compound	space group	case	method	remark	result
BiNb	#109	-	SevenNet-0 (machine-learned potential)	-	atomic volume 24 A^3/atom
HfTiO4	P21212	(010) surface, 5.1 Å film	DFT (PBEsol)	-	theoretical minimum direct band gap 3.006 eV
ordered ScAl₀.₂₅Ga₀.₇₅O₃	#146	-	DFT (PBE)	doubtful: it includes the strain energy of another functional's geometry	formation energy -2.9 eV per atom
ordered Ge₀.₅Si₀.₅O₂	#4	neutral vacant Ge site, 24 atoms per supercell	PBE+D3	-	total magnetization of the cell 3.999 μ_B; highest spin moment of any atom 0.787 μ_B
Cr₂CuSe₄	#141	In substitutional on Cu, 1 out of 4	DFT (PBE)	-	substitutional energy -0.4 eV
copper indium diselenide	#156	neutral vacant Se site (next to 1 Cu and 3 In), 36 atoms per supercell	DFT (PBE)	-	mean radial displacement of the defect's first coordination shell (positive outward) -0.227 Å; maximum host-atom displacement Δr_max 0.482 Å
ordered CdTe₀.₇₅Se₀.₂₅	#215	neutral vacant Cd site, relative to the pure elements, supercell of 32 atoms	DFT (PBEsol)	doubtful	E_f 2.4 eV
FeCrO₃	#155	Ti substitutional on Cr, 1 out of 8	DFT (PBEsol)	-	cell length a 4.952 Å; unit cell dimension c 13.55 Å; mean dopant-site bond length (CN = 6) 1.983 Å; volumetric strain based on volume per atom 0.827 %